{"compound": "beta-Si3N4", "system": "arsenic on the nitrogen site, charge +1, spin 1/2, on the N site with 3 Si at a mean 1.73 Å, about C3h symmetry, nucleus: Si with 3 N at 1.70 to 1.71 Å and 1 As at 2.18 Å, 2.18 Å from the atom with the most spin, mean of 3 alike", "method": "PBEsol on HSE06 geometries", "remark": "this charge is never the stable one", "net unpaired spin inside the atomic Voronoi polyhedron [electrons]": 0.016}
{"compound": "a 4-layer stack of BN in Ab Bc Ca Ab stacking", "system": "sites lettered from the bottom, anions in capitals", "method": "rev-vdW-DF2", "remark": "not checked against measurements", "lattice constant set equal to that of the freestanding monolayer [angstrom]": 2.509, "interlayer binding energy E_b per interface [meV Å⁻²]": 21.12, "electrostatic potential of the top vacuum region relative to the bottom one [mV]": 415.7, "out-of-plane 2D polarization (positive upward) [pC/m]": 3.681}